Computed values

WBSe$_{3}$(0001) (P$\bar{3}$m1, trigonal) by r2SCAN+rVV10 => E$_{vac}$ − E$_{VBM}$ 5.05 eV
Sr$_{2}$MgTeO$_{6}$(01$\bar{1}$2) (R$\bar{3}$m, rhombohedral) by r2SCAN => E$_{vac}$ − E$_{VBM}$ 4.96 eV
LiScO$_{2}$ (lithium scandate) (I4$_{1}$/amd, tetragonal), (001) slab by r2SCAN => E$_{vac}$ − E$_{VBM}$ 5.02 eV
CaSnTe2 (P4/nmm), (001) surface by r2SCAN+rVV10 => E$_{vac}$ − E$_{VBM}$ 4.34 eV
MgBe$_{3}$Te$_{4}$(102) (I$\bar{4}$2m, tetragonal) by r2SCAN => E$_{vac}$ − E$_{VBM}$ 5.63 eV
β-copper aluminum oxide(110) by r2SCAN => E$_{vac}$ − E$_{VBM}$ 4.94 eV
NaCa$_{2}$Zn$_{4}$N$_{4}$F(001) (P2$_{1}$/m, monoclinic) by r2SCAN => E$_{vac}$ − E$_{VBM}$ 3.33 eV
KYCd$_{2}$Te$_{4}$(01$\bar{1}$2) (P$\bar{3}$m1, trigonal) by r2SCAN+rVV10 => E$_{vac}$ − E$_{VBM}$ 4.83 eV
BaAl$_{2}$O$_{4}$ (barium aluminate) (P$\bar{3}$1m, trigonal), (0001) slab by r2SCAN => E$_{vac}$ − E$_{VBM}$ 3.76 eV
PdGa$_{2}$Te$_{4}$(101) (I4/m, tetragonal) by r2SCAN => E$_{vac}$ − E$_{VBM}$ 5.50 eV
BeIn$_{6}$As$_{4}$Se$_{4}$(001) (P$\bar{4}$2m, tetragonal) by r2SCAN+rVV10 => E$_{vac}$ − E$_{VBM}$ 5.46 eV
Cs$_{2}$RbHf$_{3}$Ge$_{3}$SbO$_{16}$(110) (Cmc2$_{1}$, orthorhombic) by r2SCAN => E$_{vac}$ − E$_{VBM}$ 4.64 eV
NiTi$_{2}$O$_{5}$(110) (Cmcm, orthorhombic) by r2SCAN => E$_{vac}$ − E$_{VBM}$ 6.17 eV
Zn$_{3}$BeSe$_{4}$(102) (I$\bar{4}$2m, tetragonal) by r2SCAN+rVV10 => E$_{vac}$ − E$_{VBM}$ 6.04 eV
HgTi2O5 (P-1), (001) surface by r2SCAN => E$_{vac}$ − E$_{VBM}$ 7.40 eV
ZnBeSe$_{2}$(112) (P$\bar{4}$m2, tetragonal) by r2SCAN => E$_{vac}$ − E$_{VBM}$ 6.07 eV
Na2LiTaNb2O6 (P-6m2), (0001) surface by r2SCAN => E$_{vac}$ − E$_{VBM}$ 1.20 eV
sulvanite-type copper tantalum telluride(100) by r2SCAN+rVV10 => E$_{vac}$ − E$_{VBM}$ 4.53 eV
LiBi$_{3}$S$_{5}$(001) (C2/m, monoclinic) by r2SCAN+rVV10 => E$_{vac}$ − E$_{VBM}$ 5.02 eV
MgB$_{2}$C$_{2}$(010) (Pnnm, orthorhombic) by r2SCAN => E$_{vac}$ − E$_{VBM}$ 2.51 eV
Mg$_{2}$AlTaN$_{4}$(010) (Pmn2$_{1}$, orthorhombic) by r2SCAN => E$_{vac}$ − E$_{VBM}$ 4.66 eV
CaMn$_{2}$O$_{3}$(01$\bar{1}$2) (P$\bar{3}$m1, trigonal) by r2SCAN+U => E$_{vac}$ − E$_{VBM}$ 3.71 eV
CoAsTe(100) (P2$_{1}$3, cubic), no spin by r2SCAN => E$_{vac}$ − E$_{VBM}$ 4.89 eV
V$_{2}$O$_{5}$ (vanadium pentoxide) (P4/nmm, tetragonal), (001) slab by r2SCAN => E$_{vac}$ − E$_{VBM}$ 7.89 eV
CsBaSb (P4/nmm), (001) surface by r2SCAN => E$_{vac}$ − E$_{VBM}$ 2.27 eV
sinoite (disilicon dinitride oxide), (110) slab by r2SCAN+rVV10 => E$_{vac}$ − E$_{VBM}$ 6.93 eV
In$_{3}$SbO$_{6}$(0001) (R$\bar{3}$, rhombohedral) by r2SCAN => E$_{vac}$ − E$_{VBM}$ 4.47 eV
K4Ni3F10 (I4/mmm), (001) surface by r2SCAN+U => E$_{vac}$ − E$_{VBM}$ 5.83 eV
CrHfAsO6 (P-31c), (10-12) surface by r2SCAN+U => E$_{vac}$ − E$_{VBM}$ 6.12 eV
CsBiSc2O6 (R-3), (0001) surface by r2SCAN => E$_{vac}$ − E$_{VBM}$ 4.52 eV
ordered ZnHf$_{0.5}$Ti$_{0.5}$N$_{2}$(010) (Pc, monoclinic) by r2SCAN => E$_{vac}$ − E$_{VBM}$ 4.39 eV
NaSrCaGeN$_{3}$(11$\bar{1}$) (C2/m, monoclinic) by r2SCAN => E$_{vac}$ − E$_{VBM}$ 2.57 eV